Computed values

Q: What does transition-state theory on HSE06-D3(BJ)//r²SCAN+rVV10 give for the reaction O-WF5* + Me2NNH2 → O-WF4(NHNMe2)* + HF (co-reactant's ligand exchange; following O-H* + WF6 → O-WF5* + HF; the grafted W is bonded to one O of the surface) on α-cristobalite SiO2(101) with 4.9 single silanols per nm² (1.63 nm² cell) (remark: r2SCAN+rVV10 missed its lab check on barriers)?
A: The decadic logarithm of the unimolecular rate constant (s⁻¹) for reaction of the adsorbed complex at 100 °C is -3.3, the decadic logarithm of the unimolecular rate constant (s⁻¹) for reaction of the adsorbed complex at 200 °C is -0.4, the decadic logarithm of the unimolecular rate constant (s⁻¹) for reaction of the adsorbed complex at 300 °C is 1.5 and the decadic logarithm of the unimolecular rate constant (s⁻¹) for reaction of the adsorbed complex at 400 °C is 2.8.